{"formula": "NaMg3AlMo5O20", "sg": "P-1", "xc": "r2SCAN meta-GGA", "magnitude of e²qQ/h at the Al site [MHz]": 4.50, "highest NQR transition frequency for Al [MHz]": 1.24}
{"formula": "monoclinic V4As3", "sg": "C2/m, no. 12", "xc": "r2SCAN meta-GGA", "unscreened Drude plasma frequency ħω_p [eV]": 1.40, "lowest bare plasma energy over all polarisations [eV]": 1.10, "lowest bulk plasmon energy [eV]": 21.05, "total solar absorptance of an opaque surface [%]": 50, "light transmittance τv of a 10 nm layer [%]": 27, "width of the photon-energy range with hyperbolic dispersion [eV]": 0.00}